First-principles data

## In5GaP3As3 (Cm)
DFT-PBE results
mixing energy relative to In2PAs and Ga2PAs in the Cm structure: 10.13 meV atom⁻¹